gaseous indium trichloride (InCl3), In atom (bonded to 3 Cl), isolated molecule; r2SCAN+rVV10; bond length d(In-Cl): 2.30 Å